formula  symmetry  system  functional  remark  result  measured
SnPb2S3  -  slab cut parallel to the (100) plane, ~8 Å slab cut parallel to {110} of the cubic parent structure, with Cd occupying the outermost Pb sites  HISS+SOC  -  calculated E_g (direct) 1.656 eV  -
VMo3Se7Te  Cm  -  HSE06+D3(BJ)  -  electronic density of states near the Fermi level (within about 0.4 eV) 0.292 states/eV per atom  -
Pd3V4Ti2  Fmm2  -  HSEsol  -  electronic density of states near the Fermi level (within about 0.4 eV) 0.885 states/eV per atom  -
ScSr2O3Cl (100) surface  P4/nmm  slab thickness = 6.1 Å  r2SCAN  -  electron affinity (EA) 1.45 eV  -
In2SnBi2  C2/m  Tl substituting for In (2-fold site), 1 in 12  optB88-vdW  doubtful  electronic density of states near the Fermi level (within about 0.4 eV) 0.459 states/eV per atom  -
YIrSi  Pnma  neutral Ir-on-Y antisite, 24-atom cell  HSE06  -  electronic density of states near the Fermi level (within about 0.4 eV) 0.197 states/eV per atom  -
Si  C2/m  neutral Si vacancy (site 2 of 3), 54-atom cell  LMBJ  doubtful: the moment doesn't fit the electron count, so bands are partly filled on this k-mesh  calculated max. energy gap near E_F 0.284 eV; calculated HOMO-LUMO energy gap ΔE_HL 0.000 eV  undoped Si (crystalline, Fd-3m): band gap = 1.1 eV
Ir4Mg  I4/m  -  HSEsol  -  calculated bandgap energy 0.00 eV  -
Ru6ZrSc5  Immm  -  PBEsol  -  compression modulus 164 GPa  -
IrSc5LuO12  P1  -  r2SCAN  doubtful  effective mass of electrons 2.09 m0  -
SrY3In4  P4/mmm  neutral Sr-on-Y antisite (site 3 of 3), 32-atom cell, from the pure elements  TM  doubtful: it includes the strain energy of another functional's geometry  E_form 0.51 eV  -
V5S4  I4/m  (101) surface, 8.8 Å film  r2SCAN  -  WF 3.79 eV  -
Pt2YCa (110) surface  P4/mmm  slab thickness = 4.9 Å  PET-OMat-S (machine-learned potential)  -  surface energy γ 0.81 J/m^2  -
AgCu9  P4/m  (101) surface, 12.2 Å film  r2SCAN  -  nearest-neighbor distance averaged over all atoms 2.466 angstrom; slab thickness between the outermost nuclei 11.31 angstrom; shortest interatomic distance 2.380 angstrom  -
AgNO3  R-3c  Cu substituting for Ag, 1 in 6  r2SCAN  -  substitution energy E_sub 0.12 eV  -
AlGa2LaMg  I-4m2  neutral Al-on-Mg antisite defect (Al_Mg), 25-atom supercell  HSE06  -  electronic density of states near the Fermi level (within about 0.4 eV) 0.373 states/eV per atom  -
NbVO4 (001) surface  C2/m  slab thickness = 18.7 Å  HSE06  -  electron affinity (EA) 3.15 eV  -
TiGe2 (11-20) surface  P6222  slab thickness = 10.6 Å  rVV10  -  calculated bandgap energy 0.00 eV  bulk TiGe2 (Fddd): band gap = 0 eV (metallic, no gap)
AlGa4P3Sb2  Cm  -  HSE06  -  shortest interatomic distance 2.356 angstrom  -
Mo5W4Zr (101) surface  P4/mmm  slab thickness = 12.4 Å  r2SCAN  -  electronic density of states near the Fermi level (within about 0.2 eV) 0.704 states/eV per atom  -
LiScSi2O6  C2/c  S substituting for O (4-fold site), 1 in 24  r2SCAN0  -  calculated max. energy gap near E_F 6.887 eV; calculated HOMO-LUMO energy gap ΔE_HL 6.887 eV  -
ZnPt5As  P4/mmm  neutral native Pt interstitial (Pt_i), 28-atom supercell  HISS  -  electronic density of states near the Fermi level (within about 0.4 eV) 0.348 states/eV per atom  -
BaCuBiAs  P4/nmm  -  r2SCAN  -  electronic density of states near the Fermi level (within about 0.2 eV) 0.507 states/eV per atom  -
Pt2MnSc  I4/mmm  -  HSE06  doubtful: it includes the strain energy of another functional's geometry  E_f -1.13 eV atom⁻¹  -